formula & symmetry & case & method & remark & result \\
\hline
SrFe2TiO6 (strontium iron titanium oxide) & #123 & - & LDA & doubtful: it includes the strain energy of another functional's geometry & formation energy from the elements -2.07 eV/atom \\
ScNbO4 & Cmmm & -0.75% uniaxial strain along [100] & PBE & - & E_strained − E_unstrained 0.896 meV/atom; uniaxial stress σ (positive in tension) -3.098 GPa \\
Li3Ge (lithium germanide) & #225 & - & PBEsol & without LO-TO splitting & maximum zone-center phonon frequency (no LO-TO splitting) 399 cm-1 \\
AlN8O6Si6Y3 & #8 & - & MACE-MPA-0 (machine-learned potential) & - & minimum optical phonon frequency ω_min at the Γ point (imaginary modes negative) -120.4 cm-1 \\